{"compound": "silanol-terminated SiO2 (α-cristobalite, (101) face) with 4.9 single ≡Si–OH sites per nm²", "system": "Zr atom (bonded to 4 F, and to 2 O of the surface) of intact adsorbed ZrF4, adsorbate coverage of 0.61 per nm²", "method": "r2SCAN on r2SCAN+rVV10 geometries", "ground-state q_Bader(Zr) [e]": 2.79, "Bader charge of Zr with the core hole (hole charge included) [e]": 2.96, "ΔN_Bader of the adsorbate (core-hole state minus ground state, overestimates charge transfer)": 0.20}
{"compound": "cubic tungsten (W)", "space_group": "Im-3m", "system": "free-standing [110] nanowire (d = 0.8 nm), 14 atoms in one repeat length", "method": "PBEsol on rescaled r2SCAN geometries", "remark": "not checked against measurements", "energy ΔE above the bulk crystalline phase (T = 0 K) [eV/atom]": 1.989, "(E − E_bulk)/A at 0 K (A the nominal surface area) [J m-2]": 4.02}
{"compound": "sublimation 1/2 Al2(C7H10F6NO2)2(Me)4(s) → AlC9F6H16NO2(g) (C7H10F6NO2 has SMILES COCCNCC([O-])(C(F)(F)F)C(F)(F)F)", "system": "P21/c molecular solid, 2 f.u. in each primitive cell, hypothetical packing borrowed from the analogous indium compound", "method": "rev-vdW-DF2", "remark": "this method missed its lab check on differences between like compounds; this functional's sublimation energies depend on the pseudopotentials", "electronic sublimation energy (no vibrational corrections) [kJ/mol]": 109.2, "ΔH_subl at T = 298 K [kJ/mol]": 102.3}
{"compound": "m-ZrO2(-111) hydroxylated with 4.5 bridging OH nm⁻²", "system": "tetrakis(dimethylamido)hafnium adsorbed on a full inhibitor layer of butanal (bound by butanal + H* → C4H9O*; 3.0 per nm²), A = 1.33 nm² per cell", "method": "transition-state theory on ωB97M-V//r2SCAN+rVV10", "remark": "not checked against measurements; with estimated vibrations", "Ea(molecular desorption, 250 °C) in the Arrhenius rate law [eV]": 0.80, "log10 of the molecular desorption rate constant in s⁻¹ at 150 °C": 9.5, "log10 of the molecular desorption rate constant in s⁻¹ at 250 °C": 11.3, "log10 of the molecular desorption rate constant in s⁻¹ at 350 °C": 12.6}
{"compound": "ferroelectric LiNbO3", "space_group": "R3c", "system": "W on Li's site, with the pure elements as reservoirs", "method": "rev-vdW-DF2 with HSE06 band edges", "remark": "an unsure finite-size correction; not checked against measurements", "E_form (EF at midgap) [eV]": -1.46, "most stable charge state with the Fermi level at midgap [e]": 5}
{"compound": "aqueous reaction of HF2⁻ and NH4⁺ with Si(NH2)2(OH)-NHSiH3 (a model cluster for Si3N4) that breaks the Si–N bond", "system": "explicit solvation by 3 extra waters, 1 molar etchant in preassociated form, associative channel", "method": "B3LYP-D4/C-PCM", "remark": "this method missed its lab check; probably overstates the barrier, as another protonated group would leave first; ωB97M-V's Si-N barriers are far below those from measured etch rates", "rise in G at 25 °C evaluated between the same two points as the ωB97M-V barrier [kJ/mol]": 34.9}
{"compound": "amorphous ternary oxide containing gallium and zinc in a mole ratio of 2 to 1", "system": "O atom (bonded to 3 Ga at 1.85 to 2.00 Å), non-defective cell, melt-quench realization 2", "method": "DFT (r2SCAN)", "remark": "such values missed their lab check; a learned potential made the glass", "¹⁷O quadrupolar coupling constant C_Q [MHz]": 4.81, "electric field gradient asymmetry parameter": 0.33}
{"compound": "baddeleyite-type hafnium dioxide", "system": "complex formed by a silicon substitutional on hafnium and a carbon substitutional on oxygen, charge +3, at a 3-fold site of O, C1 symmetry, local vibrational mode: the highest of 2, mainly a stretch of O-C", "method": "PBEsol at r2SCAN's lattice", "remark": "its lab check passed, but had no case like this", "harmonic vibrational frequency [cm^-1]": 1249}